rhodium on the (0001) face of ruthenium (temperature 100 °C, pressure 100 Pa); RPBE (remark: counted from water less hydrogen); energy of oxygen in the adsorbed state 0.74 eV
Os(0001) at +1% strain, 25 °C, 10 Pa; our DFT code (PBE) (remark: counted from water less hydrogen); energy of oxygen in the adsorbed state -0.13 eV
−2%-strained Pt/Ru(0001) surface at 1 Pa and 25 °C; our DFT code (PBE) (remark: counted from water less hydrogen); energy of oxygen in the adsorbed state 1.96 eV
Os₃Au/Os(0001) (ε = −1.5%, T = 25 °C, p = 10000 Pa); RPBE (remark: counted from water less hydrogen); energy of oxygen in the adsorbed state -0.14 eV
Pt(111)-supported Au₃Pd with an interlayer of palladium, strained by +1.5% and held at 10000 Pa and 400 °C; RPBE (remark: counted from water less hydrogen); energy of oxygen in the adsorbed state 2.54 eV
Pt/Ir/Au(111) under +1% strain at 300 °C and 100 Pa; our DFT code (PBE) (remark: counted from water less hydrogen); energy of oxygen in the adsorbed state 0.89 eV
+1.5%-strained Pd/Pt(111) surface at 100 Pa and 140 °C; VASP (RPBE) (remark: counted from water less hydrogen); energy of oxygen in the adsorbed state 1.22 eV
Pt/Co/Ru(0001) under −1% strain at 400 °C and 10000 Pa; RPBE (remark: counted from water less hydrogen); energy of oxygen in the adsorbed state 2.46 eV
Os/Ir/Rh(111), 190 °C, 10000 Pa; our DFT code (PBE) (remark: counted from water less hydrogen); energy of oxygen in the adsorbed state -0.08 eV
(111) surface of platinum at 100 Pa and 350 °C; RPBE (remark: counted from water less hydrogen); energy of oxygen in the adsorbed state 1.50 eV
−1%-strained Cu/Ru(0001) surface at 10 Pa and 200 °C; VASP (RPBE) (remark: counted from water less hydrogen); energy of oxygen in the adsorbed state 0.81 eV
Ir3Re/Os(0001) at +2% strain, 25 °C, 10000 Pa; VASP (RPBE) (remark: counted from water less hydrogen); energy of oxygen in the adsorbed state 0.31 eV